DFT results

Within r2SCAN with HSE06 band edges, Cl on O's site in Y(SeO3)F (P21/m) (site 2e at 0.08 0.25 0.48, in the growth that favours it most) is found to have a formation energy with Fermi level in mid gap of 1.82 eV. Ba on Li's site in LiBa2ReN4 (P21/m) was studied in HSE06, where its transition level above valence band (+1/0) equals 2.77 eV and its transition level below conduction band (+1/0) equals 0.05 eV. Within r2SCAN with HSE06 band edges, a substitutional silicon impurity at the nitrogen site in CaCuN (P4_2/mmc) (in the growth regime where the defect forms most readily) (remark: further charges may be stable) is found to have a formation energy with Fermi level at valence band top (charge 0) of 6.04 eV and a formation energy with Fermi level at valence band top (charge -1) of 7.12 eV. Within r2SCAN with HSE06 band edges, the selenium self-interstitial in ZnBe2Se3 (Cc) (remark: further charges may be stable) is found to have a unpaired electrons (charge +2) of 0.00, a unpaired electrons (charge +1) of 1, a unpaired electrons (charge 0) of 0.00 and a unpaired electrons (charge -2) of 0.00. Hydrogen at an interstitial site paired with hydrogen at an interstitial site in sphalerite (ZnS) was studied in r2SCAN, where its binding energy (positive if they attract) (H_i(+1) + H_i(+1) → H_i–H_i(+2)) equals -0.43 eV and its binding energy (positive if they attract) (H_i(-1) + H_i(+1) → H_i–H_i(0)) equals 2.57 eV. Within HSE06, Mg on Hf's site next to Y on Hf's site in monoclinic HfO2 (P21/c) is found to have a binding energy (positive if they attract) (Mg_Hf(0) + Y_Hf(-1) → Mg_Hf–Y_Hf(-1)) of 0.26 eV and a binding energy (positive if they attract) (Mg_Hf(-2) + Y_Hf(-1) → Mg_Hf–Y_Hf(-3)) of -0.31 eV. A (110) slab of fluorite-type AuAl2 (AuAl2-terminated, with AuAl2 beneath) was studied in r2SCAN, where its work function equals 4.63 eV. A random alloy of GaTe0.75S0.25 (P63/mmc) was studied in HSE06, where its calculated band gap with spin-orbit coupling equals 1.26 eV, its calculated least direct gap equals 1.62 eV and its calculated gap bowing equals -0.40 eV. Measurements on Cu2O (phase not stated) find a work function of 5.17 eV (photoelectric threshold of semiconductor, surface possibly not fully clean). Within r2SCAN, a (120) slab of Cu2O (P2_1/m) (terminated by 2 Cu, with O beneath) is found to have a work function of 4.84 eV. A sulfur antisite on the boron site in SrB2S4 (P2_1/c) (site multiplicity 4, Wyckoff letter e, coordinates 0.27 0.73 0.82) was studied in r2SCAN with HSE06 band edges (remark: further charges may be stable), where its unpaired electrons (charge +3) equals 0.00, its unpaired electrons (charge +2) equals 1, its unpaired electrons (charge +1) equals 0.00, its unpaired electrons (charge 0) equals 1, its unpaired electrons (charge -1) equals 0.00 and its unpaired electrons (charge -3) equals 0.00. A (001) slab of Sr2Pd2In (C2/c) (In-terminated, with Sr beneath) was studied in r2SCAN, where its work function equals 3.32 eV. A substitutional fluorine impurity at the oxygen site in Ba2SrWO6 (R-3) was studied in r2SCAN with HSE06 band edges (remark: further charges may be stable), where its unpaired electrons (charge +1) equals 0.00 and its unpaired electrons (charge 0) equals 1. A substitutional nitrogen impurity at the oxygen site paired with hydrogen at an interstitial site in β-Ga2O3 (C2/m) was studied in r2SCAN, where its binding energy (positive if they attract) (N_O(+2) + H_i(+1) → N_O–H_i(+3)) equals -0.57 eV, its binding energy (positive if they attract) (N_O(+1) + H_i(+1) → N_O–H_i(+2)) equals -0.22 eV and its binding energy (positive if they attract) (N_O(-1) + H_i(+1) → N_O–H_i(0)) equals 1.56 eV. Within HSE06, the (101) surface of BeSiSb2 (I-42d) (ending in half a plane of Sb over Be, from the bulk band edges) is found to have an electron affinity of 3.64 eV. Within r2SCAN, a (010) slab of La2Ag3Ga (Pmm2) (LaAg2-terminated, with LaAgGa beneath) is found to have a work function of 3.48 eV. Hydrogen at an interstitial site in KCuS (Pnma) was studied in r2SCAN+rVV10 with HSE06 band edges, where its transition level above valence band (+1/0) equals 0.85 eV, its transition level below conduction band (+1/0) equals 2.09 eV, its transition level above valence band (0/-1) equals 1.81 eV and its transition level below conduction band (0/-1) equals 1.13 eV.